Simulation summary

| crystal | case | method | remark | result |
|---|---|---|---|---|
| amorphous HfO$_{2}$ surface with an OH density of 6.7 nm⁻² | reaction O-H* + HfCp(OMe)3 → O-Hf(OMe)3* + CpH (HfCp(OMe)3 = (cyclopentadienyl)trimethoxohafnium) at a full inhibitor layer of butanethiol (bound by BuSH + OH* → C4H9S* + H2O; 3.3 per nm²), less one molecule per cell,, cell footprint 1.19 nm² | r2SCAN+rVV10 | one patch of a glass that a learned potential made | Bader charge of the reacting O atom at the transition state -1.30 e; Bader charge of the reacting H atom at the transition state 0.43 e; Bader charge of the reacting Hf atom at the transition state 2.62 e; Bader charge of the reacting C atom at the transition state -0.19 e |
| TiN (100), bare | reaction Hf(MeCp)2Me2 → Hf(MeCp)2Me* + Me* (Hf(MeCp)2Me2 = dimethylbis(methylcyclopentadienyl)hafnium), cell footprint 1.78 nm² | RPBE//r2SCAN+rVV10 | r2SCAN+rVV10 missed its lab check on barriers; from a constrained structure, not a true saddle; its electronic state is in doubt | activation barrier (from the adsorbed state) 1.62 eV; transition-state energy (relative to the separated reactants) 2.21 eV |
| hydroxylated α-cristobalite SiO$_{2}$(101) (4.9 single silanols/nm²) | reaction O-[C3H9Si]* + MoCl5 → O-MoCl4* + [C3H9Si]Cl at a full inhibitor layer of (dimethylamino)trimethylsilane (bound by SiMe3(NMe2) + H* → SiC3H9* + C2H7N; 2.5 per nm²), cell footprint 1.63 nm² | HSE06-D3(BJ)//r2SCAN+rVV10 | not checked against measurements; a higher saddle may lie on the way | transition-state energy (relative to the separated reactants) 2.61 eV; activation barrier (from the adsorbed state) 3.21 eV |
| bare (0001) face of ruthenium | reaction Si(NCO)4 → Si(NCO)3* + NCO* at a full inhibitor layer of (dimethylamino)trimethylsilane (bound by SiMe3(NMe2) → SiC5H14N* + ½ H2; 1.9 per nm²), less one molecule per cell,, cell footprint 1.57 nm² | r2SCAN+rVV10 | not checked against measurements | reaction energy (from the separated reactants to the adsorbed products) -2.59 eV |